Calculated properties

Crystal; Space group; Method; Hole effective mass (harmonic mean over directions) [m0]
monoclinic SnGeSe2; P21/c; r2SCAN+rVV10; 0.359